First-principles data

Task: estimate the r²SCAN+rVV10 result for the band of the O-H stretch of OH bonded to Si (one mode per cell) at the reacting site after the step Zr-O-H* + HfCl4 → Zr-O-HfCl3* + HCl (earlier: ZrCl4 binds at O-H and loses Cl as HCl, then H2O replaces the grafted group's Cl with OH, releasing HCl (three times)) on α-cristobalite SiO<sub>2</sub>(101) slab bearing 4.9 single silanols (≡Si-OH) per square nanometer of surface (1.6 nm² cell) (remark: not checked against measurements; the product may have lower forms).
Answer: infrared intensity (per cell, field normal to the surface) 3.5 km/mol